Calculations on the vacancy–Al complex (V_C–Al_Si) in 4H-SiC (P63mc, No. 186) (4H polytype, charge 0, spin 1/2, on the hexagonal site of C and the quasi-cubic site of Si, about Cs symmetry, nucleus: Si with 4 C at 1.88 Å, 3.01 Å from the atom with the most spin) with DD-PBE0 on HSE06 geometries yield a net unpaired spin inside the atomic Voronoi polyhedron of 0.021 electrons.
With HSE06, we obtain for a Cu interstitial defect in zinc-blende SiGe (an ordered alloy, charge 0, spin 1/2, about Td symmetry, nucleus: Si with 4 Ge at 2.40 Å, 9.9 Å from the atom with the most spin, mean of 12 alike) (remark: probably depends on the cell's size) a net unpaired spin inside the atomic Voronoi polyhedron of 0.006 electrons and a p contribution to the site's PAW-sphere spin magnetisation of 0.001 electrons.
Calculations on a W interstitial defect in baddeleyite-type HfO2 (charge -1, spin 1/2, about C1 symmetry, nucleus: Hf with 7 O at 2.04 to 2.23 Å, 5.24 Å from the atom with the most spin) with DD-PBE0 on HSE06 geometries yield a net unpaired spin inside the atomic Voronoi polyhedron of 0.010 electrons.
Calculations on the O–vacancy complex (O_i–V_Si) in beta-Si3N4 (charge -3, spin 1/2, about Cs symmetry, nucleus: Si with 4 N at 1.72 to 1.75 Å, 2.47 Å from the atom with the most spin, mean of 2 alike) with r2SCAN on HSE06 geometries yield a net unpaired spin inside the atomic Voronoi polyhedron of 0.014 electrons.
Calculations on interstitial Mn in diamond cubic Si (Fd-3m) (charge +1, spin 2, about C3v symmetry, nucleus: Mn with 10 Si at 2.40 to 2.78 Å, part of the defect and with the most spin) with HSE06 yield a net unpaired spin inside the atomic Voronoi polyhedron of 3.756 electrons, a PAW-sphere s spin population of the atom of 0.024 electrons, a p contribution to the site's PAW-sphere spin magnetisation of 0.025 electrons and a d contribution to the site's PAW-sphere spin magnetisation of 3.614 electrons.
With r2SCAN on HSE06 geometries, we obtain for a substitutional C impurity at the O site in α-quartz SiO2 (charge +1, spin 1/2, about C1 symmetry, nucleus: Si with 3 O at 1.61 to 1.64 Å and 1 C at 1.85 Å, 1.85 Å from the atom with the most spin) (remark: this charge is never the stable one) a net unpaired spin inside the atomic Voronoi polyhedron of 0.022 electrons.
With HSE06, we obtain for La on Zr's site in HfZrO4 (Pc) (polar orthorhombic phase, Hf and Zr in alternate (001) planes, charge +2, spin 3/2, about C1 symmetry, nucleus: La with 8 O at 2.29 to 2.91 Å, part of the defect, 4.7 Å from the atom with the most spin) (remark: a lower, rearranged state exists; the ground state is unsure; the defect's images may have set the spin's place) a net unpaired spin inside the atomic Voronoi polyhedron of 0.041 electrons, a PAW-sphere s spin population of the atom of 0.005 electrons, a p contribution to the site's PAW-sphere spin magnetisation of 0.027 electrons, a d contribution to the site's PAW-sphere spin magnetisation of 0.006 electrons and a f-orbital spin population in the atom's PAW sphere of 0.006 electrons.
With HSE06, we obtain for the vacancy–Ti complex (V_In–Ti_In) in bixbyite In2O3 (charge -1, spin 1/2, on the In site with 6 O at a mean 2.18 Å and the In site with 6 O at a mean 2.19 Å, about C1 symmetry, nucleus: Ti with 6 O at 1.82 to 2.22 Å, part of the defect, 5.28 Å from the atom with the most spin) (remark: this charge is never the stable one) a net unpaired spin inside the atomic Voronoi polyhedron of 0.000 electrons.
Calculations on a N substitutional in cubic diamond (C) (charge 0, spin 1/2, about C3v symmetry, nucleus: C with 4 C at 1.48 to 1.54 Å, 1.48 Å from the atom with the most spin, mean of 3 alike) with r2SCAN on HSE06 geometries yield a net unpaired spin inside the atomic Voronoi polyhedron of -0.007 electrons.
With r2SCAN on HSE06 geometries, we obtain for the O–C complex (O_i–C_Al) in α-Al2O3 (charge 0, spin 1/2, about C1 symmetry, nucleus: C with 3 O at 1.20 to 1.35 Å, part of the defect, 2.43 Å from the atom with the most spin) (remark: this charge is never the stable one) a net unpaired spin inside the atomic Voronoi polyhedron of 0.061 electrons.